Formula  Space group  Case  Functional  Remark  Defect formation enthalpy ΔHf [eV]
Sc2C (discandium carbide)  R-3m  neutral interstitial scandium, 36-atom cell, Sc-rich  HSE06  doubtful: it includes the strain energy of another functional's geometry  4.4